formula & space group & functional & result \\
\hline
MnNaGeF$_5$ & C2/c, No. 15 & r2SCAN+U & average QTAIM atomic volume of Na 8.9 Å³; average QTAIM atomic volume of Mn 10.2 Å³; average QTAIM atomic volume of Ge 17.2 Å³; average QTAIM atomic volume of F 16.7 Å³ \\
HfZr2Ni2AuZn3 & Amm2 & r²SCAN & bare conduction-electron plasma energy E$_p$ 3.55 eV; minimum principal-axis bare plasma energy ħω_p,min 2.41 eV; lowest plasmon energy ħω_pl 14.07 eV; solar energy absorption of an opaque layer 43 %; luminous transmittance T$_{lum}$ for a 10 nm thin film 16 %; hyperbolic bandwidth 0.00 eV \\